formula & system & method & remark & result \\
\hline
reaction of Si(CH₃)₄ with HBr to form SiBr(CH₃)₃ and CH₄ in the gas phase & - & CCSD(T)//ωB97X-D3(BJ) & - & H(products) − H(reactants) at 298 K -109.8 kJ/mol \\
α-cristobalite SiO₂(101) surface with 4.9 single silanol groups per nm² & loss peak (mostly the O-H stretch of OH bonded to Hf and Si) in the infrared difference spectrum (after less before, reacting groups only, field normal to the surface, 20 cm-1 line width) of the step O-Hf(OMe)3* + H2S → O-Hf(OMe)2(SH)* + MeOH (earlier: Hf(OMe)4 monomer binds at O-H and loses OMe as MeOH), cell area 1.6 nm² & r2SCAN+rVV10 & not checked against measurements; the product may have lower forms & per-cell reduction in infrared intensity IIR, from peak height as a single-line equivalent 15 km/mol \\
non-crystalline SiC hydrogenated to 42 at.% H (cell formula Si₄₀C₄₄H₆₀) & reaction Si-Si + H2S → Si-SH + H-Si of one molecule with one Si-Si bond, at one 2.21 Å bond picked for a low transition state, with the attacked Si bonded to 1 H, 2 C and 1 Si, and the leaving Si to 3 C and 1 Si at angles of 88°, 100° and 115° to the bond, in the product & r2SCAN+rVV10 & the glass is a bond-switching model; other bonds change too; the attacked bond doesn't fully break & Si(attacked)–Si(leaving) distance 2.63 Å; interatomic distance from the attacked Si center to the S of the reacting molecule 2.32 Å; distance d(S–H) between the molecule's S and the H being transferred 2.45 Å; distance of the transferred hydrogen atom from the leaving silicon atom 1.52 Å \\
CH₃C(CH₂)NC(CH₂)NC(CH₃)CH₃(ads) → CH₃C(CH₂)NC(CH₂)NC(CH₂)CH₃(ads) + H(ads) on Al/Cu-terminated η2-CuAl(001) in the b < c < a axis setting & - & r2SCAN+rVV10//rev-vdW-DF2 & not checked against measurements & surface reaction energy ΔE, each adsorbate in its own cell 0.12 eV \\